Calculated properties

[hybrid DFT (HSE06)] FeCo4Ni7 in P-1: theoretical VBM–CBM gap = 0.00 eV
[DFT (PBEsol)] hexagonal Fe1 Mn6 Pt1 in P-6m2, hexagonal: theoretical VBM–CBM gap = 0.00 eV
[HISS] orthorhombic Al6 Co5 Ir1(010) in Cmmm, orthorhombic, slab thickness = 18.2 Å: theoretical VBM–CBM gap = 0.00 eV
[DFT (r2SCAN)] tetragonal As1 Sc1 Sr1(100) in I4/mmm, tetragonal, slab thickness = 6.6 Å: theoretical VBM–CBM gap = 0.00 eV